Calculated properties

monoclinic Be2 Se3 Zn1 [Cc] by r2SCAN+rVV10 => work of adhesion to Ag(001) (r2SCAN+rVV10) 0.74 J/m²
rhombohedral As1 Ca2 I1 [R-3m] by r2SCAN+rVV10 => work of adhesion to Ag(001) (r2SCAN+rVV10) 0.31 J/m², excess energy per unit area of the interface with silver (001) at the r²SCAN+rVV10 level 1.42 J/m², adhesion-to-cohesion ratio for contact with silver (001) at the r²SCAN-rVV10 level 0.12
monoclinic ordered Ba0.5Ca0.5I2 [P2/c] by r2SCAN+rVV10 => work of adhesion to Ag(001) (r2SCAN+rVV10) 0.35 J/m², excess energy per unit area of the interface with silver (001) at the r²SCAN+rVV10 level 1.16 J/m², adhesion-to-cohesion ratio for contact with silver (001) at the r²SCAN-rVV10 level 0.14
rhombohedral In1 Mg2 O6 Sb1 [R3], partner: Ag(001), face: (1 0 0) by r2SCAN+rVV10 => work of adhesion to Ag(001) (r2SCAN+rVV10) 1.40 J/m², adhesion-to-cohesion ratio for contact with silver (001) at the r²SCAN-rVV10 level 0.55
orthorhombic strontium bismuth niobate [Cmc2_1], partner: Ag(001), face: (1 0 0) by r2SCAN+rVV10 => work of adhesion to Ag(001) (r2SCAN+rVV10) 0.90 J/m²
LaSF [P4/nmm] by r2SCAN+rVV10 => work of adhesion to Ag(001) (r2SCAN+rVV10) 0.91 J/m², excess energy per unit area of the interface with silver (001) at the r²SCAN+rVV10 level 1.12 J/m², adhesion-to-cohesion ratio for contact with silver (001) at the r²SCAN-rVV10 level 0.35
rhombohedral B2 In1 O6 Y1 [R-3] by r2SCAN+rVV10 => work of adhesion to Ag(001) (r2SCAN+rVV10) 0.74 J/m², excess energy per unit area of the interface with silver (001) at the r²SCAN+rVV10 level 1.62 J/m², adhesion-to-cohesion ratio for contact with silver (001) at the r²SCAN-rVV10 level 0.29
tetragonal barium copper sulfur fluoride [P4/nmm], partner: Ag(001), face: (1 1 0) by r2SCAN+rVV10 => work of adhesion to Ag(001) (r2SCAN+rVV10) 0.47 J/m², adhesion-to-cohesion ratio for contact with silver (001) at the r²SCAN-rVV10 level 0.19, excess energy per unit area of the interface with silver (001) at the r²SCAN+rVV10 level 1.57 J/m²
orthorhombic Al1 La3 O6 [Cmc2_1], partner: Ag(001), face: (1 1 0) by r2SCAN+rVV10 => work of adhesion to Ag(001) (r2SCAN+rVV10) 0.75 J/m², adhesion-to-cohesion ratio for contact with silver (001) at the r²SCAN-rVV10 level 0.29, excess energy per unit area of the interface with silver (001) at the r²SCAN+rVV10 level 1.59 J/m²
cubic Ca3 I3 P1 [I4_132] by r2SCAN+rVV10 => work of adhesion to Ag(001) (r2SCAN+rVV10) 0.69 J/m², excess energy per unit area of the interface with silver (001) at the r²SCAN+rVV10 level 0.98 J/m², adhesion-to-cohesion ratio for contact with silver (001) at the r²SCAN-rVV10 level 0.27